Q: What does HSE06 give for lanthanum arsenide in Pm-3m (remark: doubtful: it includes the strain energy of another functional's geometry)?
A: The heat of formation is -1.4 eV atom⁻¹.
Measurements on LaAs (NaCl structure, Fm-3m) find a formation enthalpy of -73 kcal/mol, or -1.58 eV/atom.

Task: estimate the PBEsol result for VAg3S3Te in R3m.
Answer: heat of formation -0.3 eV atom⁻¹

Q: What does PBEsol give for In2Sc2YN5 in I4/mmm?
A: The heat of formation is -1.1 eV atom⁻¹.

Q: What does PBEsol+D3(BJ) give for Al3InTe4 in P6_3mc?
A: The heat of formation is -0.2 eV atom⁻¹.

Q: What does LDA give for GaInAg2Se4 in P-3m1 (remark: doubtful: it includes the strain energy of another functional's geometry)?
A: The heat of formation is -0.2 eV atom⁻¹.

Task: estimate the vdW-DF3-opt2 result for Sc3CuPd in P2/m.
Answer: heat of formation -0.4 eV atom⁻¹

Task: estimate the r²SCAN result for SnZrSr2O6 in Pmm2 (remark: doubtful).
Answer: heat of formation -3.1 eV atom⁻¹

Q: What does PBEsol give for AlCuS2 in R-3m?
A: The heat of formation is -0.7 eV atom⁻¹.

Task: estimate the RPA@r²SCAN result for Pd2AgCu2In in P3m1 (remark: doubtful: it includes the strain energy of another functional's geometry).
Answer: heat of formation -0.2 eV atom⁻¹

Q: What does PET-OMat-S (machine-learned potential) give for Pb5SSe4 in I4/m?
A: The heat of formation is -0.6 eV atom⁻¹.

Q: What does rVV10 give for Mo3NbS7Se in Cm?
A: The heat of formation is -1.0 eV atom⁻¹.

Task: estimate the r²SCAN result for In2SiO in I-42d.
Answer: heat of formation -0.5 eV atom⁻¹

Q: What does PET-OMAD-S (machine-learned potential) give for Hg9PbMg2S6Te6 in Cm?
A: The heat of formation is -0.2 eV atom⁻¹.

Task: estimate the RPA@r²SCAN result for CuLiSO4 in I-4 (remark: doubtful: it includes the strain energy of another functional's geometry).
Answer: heat of formation -1.5 eV atom⁻¹

Q: What does PBEsol give for LiTaO2 in P63/mmc?
A: The heat of formation is -2.5 eV atom⁻¹.

Q: What does r²SCAN-L give for ZnCaSr4 in P4/mmm?
A: The heat of formation is -0.1 eV atom⁻¹.

Task: estimate the PBEsol result for MgCs2Si in Cmcm.
Answer: heat of formation 0.0 eV atom⁻¹

Q: What does SCAN+rVV10 give for Ga6PAs5 in R3 (remark: doubtful: it includes the strain energy of another functional's geometry)?
A: The heat of formation is -0.4 eV atom⁻¹.

Q: What does PBEsol give for CdPd6Sb in P4/mmm?
A: The heat of formation is -0.4 eV atom⁻¹.

Q: What does HSE06 give for MgPb3Sn2Se6 in P3m1?
A: The heat of formation is -0.6 eV atom⁻¹.

Q: What does PET-OMat-S (machine-learned potential) give for AlAgSTe in I2_12_12_1?
A: The heat of formation is -0.5 eV atom⁻¹.

Task: estimate the MACE-MPA-0 (machine-learned potential) result for Co5Cr in Amm2.
Answer: heat of formation 0.0 eV atom⁻¹

Task: estimate the r²SCAN+SOC result for CdPd2Ba in Pmmn (remark: doubtful: it includes the strain energy of another functional's geometry).
Answer: heat of formation -0.6 eV atom⁻¹

Q: What does revTPSS give for RbKMgSnTe4 in P422 (remark: doubtful: it includes the strain energy of another functional's geometry)?
A: The heat of formation is -0.8 eV atom⁻¹.